YZrIn (#194), at the lattice parameters of ScZrIn by DFT-HSE06 → calculated electronic band gap 0.00 eV
LaY2NC2 (#164), (0001) in-plane biaxial strain of +1% by DFT-r2SCAN → DOS within ~0.2 eV of EF 1.055 states/eV per atom, E_strained − E_unstrained 2.628 meV per atom, mean biaxial stress (tension positive) 2.330 GPa
SrPbHg2O2S2 (P3m1) by r²SCAN+rVV10 → calculated minimum direct band gap 1.453 eV
Na2PbCdCl6 (#146) by SevenNet-l3i5 (machine-learned potential) → formation energy per atom -1.43 eV/atom